Formula, Space group, Case, Method, Remark, Result
Hf2ZrNbS8, P-3m1, "P on the S site (site 1 of 4), substitution level 1/24", r2SCAN+D3(BJ), -, "near-Fermi-level density of states (DOS, window half-width ≈ 0.4 eV) 0.278 states/eV per atom"
In6GaN2As5, R3m, -, r2SCAN+D3(BJ), -, "near-Fermi-level density of states (DOS, window half-width ≈ 0.4 eV) 0.095 states/eV per atom"
HfTaGe, I4/mmm, "Si on the Ge site, substitution level 1/10", DFT (PBEsol), -, "near-Fermi-level density of states (DOS, window half-width ≈ 0.4 eV) 0.464 states/eV per atom"
ZnAu11Ga9Sb9, P31m, -, OFR2, -, "near-Fermi-level density of states (DOS, window half-width ≈ 0.4 eV) 0.369 states/eV per atom"
Sr2TaNb4CO8, C2, widely separated impurity pair, HISS, -, "near-Fermi-level density of states (DOS, window half-width ≈ 0.4 eV) 0.116 states/eV per atom"
V6PtGa, Pm-3, "Al on the Ga site, substitution level 1/4", r2SCAN+SOC, -, "near-Fermi-level density of states (DOS, window half-width ≈ 0.4 eV) 1.098 states/eV per atom"
ScRh6As4, P-6m2, -, HISS, -, "near-Fermi-level density of states (DOS, window half-width ≈ 0.4 eV) 0.387 states/eV per atom"
ZrMoS2Te2, Cm, "Ta on the Zr site, 16.7% Ta doping", HSE06+D3(BJ), -, "near-Fermi-level density of states (DOS, window half-width ≈ 0.4 eV) 0.389 states/eV per atom"
Pt3In4, R-3m, "Mg on the In site (7-fold site), substitution level 1/16", DFT (r2SCAN), -, "near-Fermi-level density of states (DOS, window half-width ≈ 0.4 eV) 0.387 states/eV per atom"
Ag5Al7, Pm, "neutral C at an interstitial site, 24-atom host supercell", HISS, -, "near-Fermi-level density of states (DOS, window half-width ≈ 0.4 eV) 0.234 states/eV per atom"
theta-TaN, P-6m2, "Pd substituting for Ta, 5.56% Pd", hybrid DFT (HSE06), doubtful: the cell isn't fully relaxed, "near-Fermi-level density of states (DOS, window half-width ≈ 0.4 eV) 0.092 states/eV per atom"
Ba3Cu2Fe2O5Se2, I4/mmm, -, BEEF-vdW, not the ground state, "near-Fermi-level density of states (DOS, window half-width ≈ 0.4 eV) 0.386 states/eV per atom; spin polarisation near the Fermi level -22.49 %; largest on-site spin moment 3.356 μB"
CrIr3Ru2, Amm2, -, v2-sregTM, -, "near-Fermi-level density of states (DOS, window half-width ≈ 0.4 eV) 0.803 states/eV per atom"
Hf2ZrNbN4, P-6m2, "Pb on the Zr site, substitution level 1/4", DFT (LDA), -, "near-Fermi-level density of states (DOS, window half-width ≈ 0.4 eV) 0.358 states/eV per atom"
Ti4WC4N, R-3m, -, DFT (PBEsol), -, "near-Fermi-level density of states (DOS, window half-width ≈ 0.4 eV) 0.316 states/eV per atom"
Ta2W3C5, P-6m2, -, DFT (r2SCAN), -, "near-Fermi-level density of states (DOS, window half-width ≈ 0.4 eV) 0.402 states/eV per atom"
Ni2Ge, P63/mmc, "As substituting for Ge, 1 in 12", DFT (PBEsol), -, "near-Fermi-level density of states (DOS, window half-width ≈ 0.4 eV) 0.582 states/eV per atom"
FeNi4Zn3, P4/mmm, "Ag on the Ni site (next to 4 Fe, 4 Ni and 4 Zn), 25% Ag doping", MS1, -, "near-Fermi-level density of states (DOS, window half-width ≈ 0.4 eV) 0.448 states/eV per atom; spin polarisation near the Fermi level -28.17 %; cell spin magnetic moment 3.439 μB; largest on-site spin moment 3.002 μB"
Pd4Bi3, I4/mmm, -, HISS, -, "near-Fermi-level density of states (DOS, window half-width ≈ 0.4 eV) 0.268 states/eV per atom"
Yb3Si5, P31m, -, DFT (PBEsol), -, "near-Fermi-level density of states (DOS, window half-width ≈ 0.4 eV) 3.203 states/eV per atom"
NiGe, P4/nmm, "Fe substituting for Ni, 1 in 16", DFT (PBEsol), -, "near-Fermi-level density of states (DOS, window half-width ≈ 0.4 eV) 0.303 states/eV per atom"
A15 Nb3In, -, "Ga on the Nb site, substitution level 1/24", HSE12, -, "near-Fermi-level density of states (DOS, window half-width ≈ 0.4 eV) 0.767 states/eV per atom"
Hf3Cu4Si4, C2/m, "neutral Si vacancy (9-fold site), 33-atom cell", hybrid DFT (HSE06), -, "near-Fermi-level density of states (DOS, window half-width ≈ 0.4 eV) 0.298 states/eV per atom"
Nb6FeSn2, P31m, "neutral Nb vacancy (13-fold site), 27-atom cell", hybrid DFT (HSE06), -, "near-Fermi-level density of states (DOS, window half-width ≈ 0.4 eV) 0.522 states/eV per atom"
TaPd6Al, P4/mmm, "neutral Ta-on-Al antisite, 32-atom cell", DFT (r2SCAN), -, "near-Fermi-level density of states (DOS, window half-width ≈ 0.4 eV) 0.499 states/eV per atom"
WIr2Rh, Amm2, -, DFT (r2SCAN), -, "near-Fermi-level density of states (DOS, window half-width ≈ 0.4 eV) 0.596 states/eV per atom"
Fe7Co, I4/mmm, "Ni on the Fe site (site 1 of 3), substitution level 1/28", BEEF-vdW, -, "near-Fermi-level density of states (DOS, window half-width ≈ 0.4 eV) 0.795 states/eV per atom; spin polarisation near the Fermi level 1.75 %; cell spin magnetic moment 73.33 μB; largest on-site spin moment 2.538 μB"
Pt3Ge2, Cmcm, "Sn on the Ge site (7-fold site), substitution level 1/12", DFT (PBEsol), -, "near-Fermi-level density of states (DOS, window half-width ≈ 0.4 eV) 0.391 states/eV per atom"
V2Ru4GaSi, P4_2/mmc, -, optB88-vdW, -, "near-Fermi-level density of states (DOS, window half-width ≈ 0.4 eV) 0.726 states/eV per atom; spin polarisation near the Fermi level 5.41 %; largest on-site spin moment 0.143 μB"
Hf2PSe, R3m, "As on the P site, 25% As doping", hybrid DFT (HSE06), -, "near-Fermi-level density of states (DOS, window half-width ≈ 0.4 eV) 0.486 states/eV per atom"
Co7Al12, P-1, "Ge on the Al site (site 4 of 6), substitution level 1/24", DFT (r2SCAN), -, "near-Fermi-level density of states (DOS, window half-width ≈ 0.4 eV) 0.503 states/eV per atom"
Sr2MgAg3Bi4, C222, "Hf on the Sr site, substitution level 1/6", hybrid DFT (HSE06), -, "near-Fermi-level density of states (DOS, window half-width ≈ 0.4 eV) 0.158 states/eV per atom"